Ga2O3 (space group Pbcn), interstitial Ga by r2SCAN with HSE06 band edges (remark: further charges may be stable) → (3+/1+) charge transition level above the VBM 3.68 eV, (3+/1+) charge transition level below the CBM 0.62 eV
high-temperature Ru₂Ge₃, vacancy on the Ru sublattice (V(Ru)), 2a site at (0, 0, 0.25) by r2SCAN with HSE06 band edges (remark: further charges may be stable) → (2+/2-) charge transition level above the VBM 0.41 eV, (2+/2-) charge transition level below the CBM 0.37 eV
monoclinic Sr₃B₂S₆ (space group No. 15), Sr interstitial (Srᵢ) by hybrid DFT (HSE06) (remark: further charges may be stable) → (2+/1+) charge transition level above the VBM 2.14 eV, (2+/1+) charge transition level below the CBM 1.16 eV, (1+/0) charge transition level above the VBM 2.68 eV, (1+/0) charge transition level below the CBM 0.62 eV
monoclinic InTa(PO₄)₂(SO₄) (space group No. 9), In-site Sn (Sn(In)) by r2SCAN with HSE06 band edges → (1+/0) charge transition level above the VBM 3.59 eV, (1+/0) charge transition level below the CBM 1.46 eV
beta-Si₃N₄, vacancy on the N sublattice (V(N)), 2c position, (x, y, z) = (1/3, 2/3, 0.25) by r2SCAN with HSE06 band edges (remark: further charges may be stable) → (2-/3-) charge transition level above the VBM 5.51 eV, (2-/3-) charge transition level below the CBM 0.25 eV
rutile GeO₂ (space group No. 136), Ge-site Al (Al(Ge)) by r2SCAN with HSE06 band edges (remark: further charges may be stable) → (0/1-) charge transition level above the VBM 0.71 eV, (0/1-) charge transition level below the CBM 3.03 eV
TiS2 (space group R-3m), N on S's site by r2SCAN+rVV10 with HSE06 band edges → (0/1-) charge transition level above the VBM 0.00 eV, (0/1-) charge transition level below the CBM 0.65 eV
monoclinic Ca₂PtSnO₆ (space group No. 14), H at an interstitial site (Hᵢ) by hybrid DFT (HSE06) → (1+/0) charge transition level above the VBM 2.27 eV, (1+/0) charge transition level below the CBM 0.48 eV, (0/1-) charge transition level above the VBM 2.30 eV, (0/1-) charge transition level below the CBM 0.46 eV